Computed values

formula & space group & case & method & surface energy σ [J m⁻²] \\
\hline
Ca5Zn3Ge4O16 & P-1 & (101) facet & r²SCAN & 1.14 \\
LaI2Cl & I4/m & (130) facet & r²SCAN & 0.09 \\